crystal, case, method, remark, result
bare GaN(10-10) surface, "ordered monolayer of the sulfonic acid C4H10O3S (R-SO3H → RSO3* + H*, R = butyl, H* on a surface anion), surface density 2.43 molecules per nm², 2 in each cell", r²SCAN+rVV10 on rev-vdW-DF2 geometries, this kind of calculation missed its lab check; such changes were mostly too negative, WF shift vs. uncoated substrate (flat-band vacuum-level step) -0.21 eV
SiH3SiHSiH3 adsorbed on Si-terminated CoSi2(111) carrying 3.4 preadsorbed C2H5C5H4 per nm², surface cell area 1.49 nm², rev-vdW-DF2, this method missed its lab check on clean surfaces; an adsorbate has partly split; a bond is so stretched that an adsorbate may be little more than its pieces; an adsorbed state may be short-lived; the layer has a lower arrangement that the search missed; the clean surface was searched harder than the layer; the clean surface's cell may differ in width, adsorption energy difference from the bare surface (positive if weaker) 2.10 eV
Ir(acac)* + H* ⟶ Ir* + Hacac* step on Ir(211), "Hacac: acetylacetone (enol), acac: acetylacetonate", RPBE//rev-vdW-DF2, "the saddle is only one stage's, and another may be higher; DFT didn't follow the whole path", activation energy relative to the separately adsorbed reactants 1.54 eV
the aqueous cleavage of the Si-O bond of Si(CH2CH2CF3)(CH3)2-OSiH3 (a cluster model of a silylated oxide or low-k film) by HF2⁻, "3 further explicit waters, etchant at 1 mol/L, associative path", LC-ωPBE-D3(BJ)/SMD//B3LYP-D4, this method missed its lab check; the change with temperature is unreliable, "log₁₀(k_TST/s⁻¹) per bond (80 °C, [etchant] = 1 M) -2.5"